Computed values

## α-cristobalite SiO2(101) with 4.9 single silanols per nm², reaction O-H* + HfCp(NMe2)3 → O-Hf(C5H5)(NMe2)2* + HNMe2 (HfCp(NMe2)3 = (cyclopentadienyl)tris(dimethylamido)hafnium), 1.63 nm² cell, gas at 10 Pa
transition-state theory on optB88-vdW//r²SCAN+rVV10 results
remark: r2SCAN+rVV10 missed its lab check on sticking probabilities; a lower path may exist
base-10 logarithm of the per-site net rate in s⁻¹ at 150 °C, assuming no competing reactions: 4.1
base-10 logarithm of the per-site net rate in s⁻¹ at 250 °C, assuming no competing reactions: 4.1
base-10 logarithm of the per-site net rate in s⁻¹ at 350 °C, assuming no competing reactions: 4.0
base-10 logarithm of the per-site net rate in s⁻¹ at 450 °C, assuming no competing reactions: 4.0

## Cl-covered m-HfO2(-111) (terminal: 2.3 nm⁻², bridging: 6.9 nm⁻²), reaction Cl* + aniline → NHPh* + HCl, 1.31 nm² periodic slab, gas held at 10 Pa
transition-state theory on HSE06-D3(BJ)//r²SCAN+rVV10 results
remark: r2SCAN+rVV10 missed its lab check on sticking probabilities; a lower path may exist; includes the strain of a crowded layer; the saddle may be that of another motion
Arrhenius activation energy of the reaction from the adsorbed state at 250 °C: 1.41 eV
log k (base 10, k in s⁻¹) for the surface reaction from the adsorbed state at 250 °C: -2.3
log10 of the reverse rate constant in s⁻¹ at 250 °C: 8.3
log10 of the reactive sticking probability at 250 °C: -13.3